* elementary step Ti(CH3)Cl3(ads) + Al(ads) → Ti(CH3)Cl2(ads) + AlCl(ads) on the Al-terminated (110) surface of Al3Ti: rev-vdW-DF2 Ti-Cl bond length in the transition state (breaking bond) 3.00 Å, length of the forming Cl-Al bond in the transition state 2.51 Å, rigid-slab imaginary frequency at the first-order saddle point, given as a positive number 92 cm^-1, net Bader charge on the adsorbate in the activated complex -1.59 e, ZPE correction to the forward barrier -0.02 eV